Calculated properties

Calculations on Hf₂TaMoS₄Se₄ (space group No. 12) with HSE06+D3(BJ) (remark: not the ground state) yield a calculated E_gap of 0.0 eV.

Calculations on FrAg₄Br₅ (space group No. 71) with r²SCAN (remark: doubtful) yield a hole conductivity effective mass (directional harmonic mean) of 0.694 m0.

With r²SCAN, we obtain for RbKAlF5 (space group Pmmm) (+4.5% shear strain between [010] and [100]) (remark: without LO-TO splitting) a highest Γ-point phonon frequency of 636 1/cm.

With r²SCAN, we obtain for MgZn3S2Te2 (space group R3m) a lowest zone-center optical phonon frequency (negative if imaginary) of 31.37 1/cm.